Calculated properties

PW91 run on F₄SrZn (P4/mmm) finished: E_f = -3.0 eV per atom
DFT-PBE run on FeGeO₆PbTa (F-43m) finished: E_f = -1.5 eV per atom